formula & space group & system & functional & net spin on all the Ga atoms [electrons] & net spin on all the H atoms [electrons] & net spin on all the In atoms [electrons] & net spin on all the Li atoms [electrons] & net spin on all the O atoms [electrons] & net spin on all the Zn atoms [electrons] \\
\hline
monoclinic InGaZnO4 & P2/m & lithium–hydrogen complex (Li_Zn–H_i), Ga and Zn ordered in rows, charge +1, spin 1/2, about C1 symmetry & DD-PBE0 on HSE06 geometries & -0.02 & 0.00 & 0.00 & -0.01 & 1.02 & 0.01 \\